First-principles data

## gas-phase reaction Cu(nacnac)(C2Me2) → Cu(nacnac) + butyne, C2Me2: 2-butyne, butyne: 2-butyne, nacnac: N,N'-dimethyl-2,4-pentanediiminato
a collision-limit estimate on PBE0-D3(BJ) results
remark: not checked against measurements
maximum possible log10 k∞ at 200 °C, k∞ in s⁻¹: 5.1
maximum possible log10 k∞ at 300 °C, k∞ in s⁻¹: 7.5
maximum possible log10 k∞ at 400 °C, k∞ in s⁻¹: 9.1

## Co/Si-terminated CoSi₂(110) with one Co atom 3.8 Å below the surface replaced by Al
RPBE on rescaled rev-vdW-DF2 geometries results
remark: the same calculation in rev-vdW-DF2 missed its lab check on pure metals
substitution energy ΔE_sub (Al source: solid Al, Co sink: bulk ferromagnetic Co): 2.27 eV

## OH-terminated amorphous Al₂O₃ (7.2 OH nm⁻²), reaction MoF6 → MoF5* + F* at a full inhibitor layer of ethanol (bound by EtOH + OH* → C2H5O* + H2O; 5.4 per nm²), 10 Pa gas pressure, 1.11 nm² cell
transition-state theory on HSE06-D3(BJ)//r2SCAN+rVV10 results
remark: not checked against measurements; one patch of a glass that a learned potential made; the slab has a lower form; with estimated vibrations
log10(k/s⁻¹) from the adsorbed state at 400 °C: 3.7

## PSG with a cation fraction P/(P + Si) of 1/9 (model Si₃₂P₄O₇₄), reaction P-O + H2 → P-H + H-O of one molecule with one P-O bond, attack on P in one PO4 unit, breaking a representative 1.55 Å bond to the O that bridges 1 P and 1 Si at 145°
transition-state theory on r2SCAN+rVV10 results
remark: not checked against measurements; the glass is a bond-switching model; the highest of 2 saddles; the H passes by way of another atom; a higher saddle may lie on the way; no tunnelling or back reaction
log10(A/s⁻¹) at 900 °C (ZPE term included in A): 12.3

## (2×1) phase of H-covered Si(001), band of the scissor of SiH2 bonded to two Si (2 modes per cell) at the reacting site before the step H* + H* → H2(g) (with one atom from each of two neighbouring top atoms that aren't dimerised (SiH-H and SiH-H); each site atom also has an outer H), cell covering 2.4 square nanometres
GGA-PBEsol results
mean harmonic wavenumber weighted by IR intensity: 852 cm⁻¹

## low-density a-InGaZnO₄ model with ρ = 5.53 g·cm⁻³, O atom (bonded to 3 In and 1 Zn at 1.94 to 2.18 Å), defect-free quenched configuration #8
HSE06 on r2SCAN geometries results
remark: such values missed their lab check; a learned potential made the glass
¹⁷O quadrupolar coupling constant C_Q: -2.40 MHz

## one Ru atom on free-standing monolayer h-BN with a 21.8° tilt boundary of pentagons and heptagons, with B-B bonds, where it lands from above, in a periodic sheet of 96 atoms
HSE06+rVV10 on r2SCAN+rVV10 geometries results
remark: the cell has a second, opposite boundary
E_HOMO vs. vacuum level on the side with the atom: -5.15 eV
lowest unoccupied eigenvalue aligned to the electrostatic vacuum potential on the atom's side: -2.38 eV

## Er-doped anatase TiO₂ with 2 Er substituting for Ti and 1 oxygen vacancy per 8 formula units, lowest-energy configuration in the search, zero-stress geometry, symmetry P1, a ≤ b along the parent anatase axes, single-domain crystal at constant strain, 0 K
r2SCAN+rVV10 with PBEsol's Born charges and ε∞ results
remark: this method missed its lab check; the anatase cell is probably only metastable; the anatase cell is partly reconstructed
smallest principal value of the zero-frequency dielectric tensor: 14.8
intermediate principal static relative permittivity: 22.8
maximum principal static relative permittivity: 23.9

## ion-pair production in the gas phase (e + HfOI₂ → HfOI⁺ + I⁻ + e)
CCSD(T)//ωB97X-D3(BJ) results
remark: not checked against measurements
thermochemical reaction threshold ΔE(0 K): 8.06 eV

## Al(C₂H₅)₃* + ScBr₃* -> Al(C₂H₅)₃Br* + ScBr₂* on Al/Sc-terminated Al₃Sc (111)
rev-vdW-DF2 results
remark: this method puts whole depositions too far uphill
reaction energy with each species adsorbed separately: 1.12 eV

## SnO2 (P42/mnm) with P on 4.17% of the Sn sites (1.1×10²¹ cm⁻³), periodic array of neutral dopants, at the undoped r2SCAN lattice, no spin-orbit coupling
TASK on r2SCAN geometries results
remark: the same calculation in HSE06 missed its lab check
Fermi level relative to the valence band maximum: 3.520 eV
optical band gap widening: 1.062 eV
electron conductivity effective mass: 0.410 m₀
Drude plasma frequency: 1.97 eV

## ionizing collision of an electron with a free GeCl₂Br₂ molecule producing GeClBr₂ + Cl⁺ + 2e
ωB97M-V//ωB97X-D3(BJ) results
remark: not checked against measurements
thermochemical reaction threshold ΔE(0 K): 16.66 eV

## wurtzite ZnO doped with 50% Mg on the cation sites, (0001) film, εxx = εyy = -2%, single SQS cell (Zn₂₄Mg₂₄O₄₈), single ferroelectric domain
r²SCAN results
remark: not checked against measurements
elastic constant C11: 214 GPa
elastic constant C12: 125 GPa
elastic constant C13: 106 GPa
elastic constant C33: 230 GPa
elastic constant C44: 40 GPa

## low-cristobalite SiO₂ (101) facet terminated by single silanols at 4.9/nm², Cl atom (in CH3AlCl; bonded to Al; accepting an H bond from O) of the adsorbed product of the step O-H* + AlMe2Cl → O-AlMeCl* + CH4, adsorbate coverage of 0.61 per nm²
PBEsol ΔSCF on r2SCAN+rVV10 geometries results
remark: not checked against measurements; the product may have lower forms
core-level Cl 2p3/2 binding-energy shift (relative to Cl bonded to Al in gaseous AlMe2Cl): -0.49 eV

## gas-phase dissociation AlCl3(NHMe2)⁻ → AlCl2(NHMe2) + Cl⁻
ωB97M-V//ωB97X-D3(BJ) results
remark: not checked against measurements; the ion is at best metastable; a dipole-bound anion wouldn't show in this basis
energy change on dissociation at 0 K: 1.56 eV

## clean Ru(0001), trimethylaluminium adsorbed on a full inhibitor layer of butanethiol (bound by BuSH → C4H9S* + ½ H2; 5.7 per nm²), 10 Pa gas pressure, 1.57 nm² cell
transition-state theory on rev-vdW-DF2//r2SCAN+rVV10 results
remark: not checked against measurements; with estimated vibrations
log10 θeq of the intact molecule at 250 °C, neglecting reactions: -9.1

## reaction Ti(CH3CH(CH3)O)2(NH2)* + H* → Ti(CH3CH(CH3)O)(NH2)* + CH3CH(CH3)OH* on N/Ti-terminated TiN(100)
r2SCAN+rVV10//rev-vdW-DF2 results
remark: the same calculation in rev-vdW-DF2 missed its lab check; the saddle is only one stage's, and another may be higher; DFT didn't follow the whole path
activation barrier with respect to the separately adsorbed reactants: 1.73 eV

## clean W(110), reaction HfCl4 → HfCl3* + Cl* at a full inhibitor layer of butanethiol (bound by BuSH → C4H9* + S* + ½ H2; 2.7 per nm²), less one molecule per cell,, 10 Pa gas pressure, 1.48 nm² cell
transition-state theory on optB88-vdW//r2SCAN+rVV10 results
remark: not checked against measurements; an unconfirmed saddle; with estimated vibrations
log10 of the net turnover frequency in s⁻¹ at 150 °C, neglecting competing reactions: 4.1
log10 of the net turnover frequency in s⁻¹ at 250 °C, neglecting competing reactions: 3.8
log10 of the net turnover frequency in s⁻¹ at 350 °C, neglecting competing reactions: 3.3

## the gas-phase reaction MoH2Cp2 + B(OH)(OSiH3)2 → MoH(OB(OSiH3)2)Cp2 + H2, second reactant: a molecular model of boron's hydroxyl; surface modeled: silica
PBE0-D3(BJ)//ωB97X-D3(BJ) results
remark: not checked against measurements
enthalpy change from reactants to products at 298 K: 14.9 kJ/mol

## the reaction RhHCl2* + H* → RhCl2* + H2* on Al/Rh-terminated RhAl(110)
harmonic transition-state theory on rev-vdW-DF2 results
remark: this method missed its lab check on barriers
common logarithm of the rate constant of the forward reaction in s⁻¹ per site, at 200 °C and unit coverages: 5.6
common logarithm of the rate constant of the forward reaction in s⁻¹ per site, at 300 °C and unit coverages: 7.0
common logarithm of the rate constant of the forward reaction in s⁻¹ per site, at 400 °C and unit coverages: 7.9
log10 kb (s⁻¹ per site, unit coverages) at 300 °C: 8.6

## an adlayer of atomic F on Si-terminated MnP-type RhSi(011) (axes b < a < c), 1.58 nm² cell
RPBE//rev-vdW-DF2 results
remark: not checked against measurements; the surface itself rearranges; at best metastable in rev-vdW-DF2; lies above a mixture of thinner and denser layers in rev-vdW-DF2; may be far too high, as forms that rebuild the surface were set aside
mean energy of formation per adsorbate from F₂(g) at 13.9 per nm²: -3.19 eV
mean energy of formation per adsorbate from F₂(g) at 15.2 per nm²: -3.09 eV

## sphalerite-structure Al₀.₆₇Sc₀.₃₃N:(Mg,Ti) with 8.33 at.% Mg and 8.33 at.% Ti relative to all cations, unstressed, disorder represented by a single Al₂₄Sc₁₆Ti₄Mg₄N₄₈ quasirandom cell
GGA-PBEsol results
remark: not checked against measurements
energy relative to the wurtzite phase: 117.6 meV per formula unit

## gas-phase protolysis WOCl4 + (CH3)2NNH2 → WO(CH3N(CH3)NH)Cl3 + HCl
PW6B95-D3(BJ)//ωB97X-D3(BJ) results
remark: the same calculation in ωB97M-V missed its lab check on transition metals' reaction enthalpies
enthalpy change from reactants to products at 298 K: -41.0 kJ/mol

## overall reaction IrCl(CO)₃ (g) + 2Al(CH₃)₃ (g) → IrAl (s) + Al(CH₃)₂Cl (g) + 3CO (g) + 4CH₃ (g)
rev-vdW-DF2 results
remark: this method missed its lab check, putting depositions too far uphill
reaction energy without zero-point or thermal corrections: 6.04 eV
free energy change of the reaction at 200 °C, 1 bar of each gas: 2.40 eV
free energy change of the reaction at 300 °C, 1 bar of each gas: 1.74 eV
free energy change of the reaction at 400 °C, 1 bar of each gas: 1.09 eV

## OH-terminated amorphous HfO₂ (6.7 OH nm⁻²), full inhibitor layer of iodoethane (bound by EtI → C2H5* + I*), supercell area 1.19 nm², surface density 1.7 molecules per nm²
optB88-vdW//r2SCAN+rVV10 results
remark: r2SCAN+rVV10 missed its lab check on layers' densities and losses; one patch of a glass that a learned potential made
average ΔE of reaction per molecule: -1.22 eV
reaction energy for returning the most weakly bound molecule to the layer: -1.18 eV

## CH₃OH adsorbed on the Si-terminated Mo₃Si(110) surface
rev-vdW-DF2 results
d_min(O–Mo), adsorbate O to surface Mo: 2.33 angstrom
adsorbate C–H bond length: 1.10 angstrom
adsorbate C–O bond length: 1.45 angstrom
adsorbate O–H bond length: 0.98 angstrom

## Ag-doped Ir(111) (one substitutional Ag in the topmost layer)
rev-vdW-DF2 results
remark: this method missed its lab check on pure metals
substitutional energy of Ag at the Ir site (μ_Ag and μ_Ir from the pure solids): 0.14 eV
segregation energy relative to the equivalent site 4.4 Å below the surface (negative if this site is favored): -1.39 eV

## (0001) surface of β-Si₃N₄ with NH₂ and NH coverages of 6.0 and 6.0 nm⁻², surface N atom (bonded to 2 H and Si, and to W of the adsorbate; donating 2 H bonds to N; 0.1 Å below the adsorbate-free surface's top heavy atom) beside intact adsorbed WF6, adsorbate coverage of 0.67 per nm²
r2SCAN ΔSCF on r2SCAN+rVV10 geometries results
remark: its lab check passed, but had no case like this
N 1s core-electron binding energy (CEBE) from the adsorbate-free substrate's vacuum level on a scale anchored to one measured line: 402.85 eV
N 1s binding energy shift relative to the substrate peak: 2.43 eV
N 1s initial-state shift vs. the substrate line: 1.94 eV
final-state (screening) contribution to the N 1s binding energy shift from the substrate line: 0.49 eV

## reaction CH3C(CH2)CH2* → tmm* + H* on Si-terminated tetragonal WSi2(112), tmm: trimethylenemethane
RPBE//rev-vdW-DF2 results
activation energy (Ea) relative to the adsorbed reactant state: 0.97 eV

## HfO₂ in the tetragonal P42/nmc structure with Fe replacing 6.25% of the cations, charge-balanced by vacancies on 1.56% of the O sites, unstressed, disorder represented by a single Hf₃₀Fe₂O₆₃ quasirandom cell
GGA-PBEsol results
remark: not checked against measurements; the tetragonal cell is distorted, and is tetragonal only on average
tr(ε∞)/3: 5.26

## gas-phase dissociative electron attachment e⁻ + CF3CH=CF2 → CF2=CH + CF3⁻, parent molecule: 1,1,3,3,3-pentafluoropropene
CCSD(T)//ωB97X-D3(BJ) results
remark: not checked against measurements
thermochemical reaction threshold ΔE(0 K): 3.01 eV

## Al(CH₃O)Cl adsorbed on the Al-terminated Al₃Ta(110) surface
rev-vdW-DF2 results
d_min(Al–Ta), adsorbate Al to surface Ta: 2.64 angstrom
nearest-neighbour distance from adsorbate Al to surface Al: 2.79 angstrom
d_min(O–Al), adsorbate O to surface Al: 1.92 angstrom
adsorbate C–H bond length: 1.10 angstrom
adsorbate Al–O bond length: 1.84 angstrom
adsorbate C–O bond length: 1.44 angstrom